Within RPBE, an individual Cu adatom on Cu(111) with a 25% monolayer coverage of N (remark: not checked against measurements; the added element's arrangement is assumed) is found to have a lowest hopping diffusion barrier of 0.704 eV.
a lone Co adatom on an Ru-doped Co(0001) surface (1/4 of top-layer sites substituted) was studied in r2SCAN+rVV10 (remark: not checked against measurements; the added element's arrangement is assumed), where its lowest hopping diffusion barrier equals 0.359 eV.
an isolated Nb adatom on Mo(110) was studied in PBEsol (remark: the same calculation in r2SCAN+rVV10 missed its lab check on barriers), where its lowest hopping diffusion barrier equals 0.454 eV.
a lone cobalt adatom on a pseudomorphic Rh monolayer film on Ru(0001) was studied in PBEsol (remark: not checked against measurements; the added element's arrangement is assumed), where its lowest hopping diffusion barrier equals 0.232 eV.
an isolated Mo adatom on Ir(111) was studied in PBEsol (remark: the same calculation in r2SCAN+rVV10 missed its lab check on barriers), where its lowest hopping diffusion barrier equals 0.589 eV.
an isolated Mn adatom on W(110) was studied in RPBE (remark: the same calculation in r2SCAN+rVV10 missed its lab check on barriers), where its lowest hopping diffusion barrier equals 0.339 eV.
Within RPBE, an isolated C adatom on Ta(110) (remark: the same calculation in r2SCAN+rVV10 missed its lab check on barriers; the saddle lies beneath the surface) is found to have a lowest hopping diffusion barrier of 1.718 eV.